Q: What does PBE+U give for Mg2Cr3O8 (space group No. 186)?
A: The lattice constant a is 5.861 Å and the lattice constant c is 9.460 Å.